First-principles data

A S_As center in cubic indium arsenide [F4̄3m] (in the q = +1 charge state) was studied in r2SCAN (remark: the host's gap nearly or wholly closes in this functional), where its isotropic on-site force constant of S equals 5.7 eV/Å².
A S_As center in zinc-blende gallium arsenide (in the q = +1 charge state) was studied in r2SCAN, where its isotropic on-site force constant of S equals 6.9 eV/Å².
Within r2SCAN, a S_Ge center in diamond-cubic germanium (charge-neutral) (remark: rough, as its electronic state depends on the k-points; sensitive to a small gap between the defect's levels) is found to have a smallest eigenvalue of the on-site force-constant matrix of S of 3.3 eV/Å², an intermediate principal value of the onsite force-constant tensor Φ_ii of the sulfur atom of 3.3 eV/Å² and an on-site spring constant k_max of sulfur in the direction of greatest stiffness of 5.2 eV/Å².
Within PBEsol, a S_C center in cubic diamond (carbon) (in the q = +2 charge state) (remark: from a small supercell, whose images affect the defect strongly) is found to have an isotropic on-site force constant of S of 47.1 eV/Å².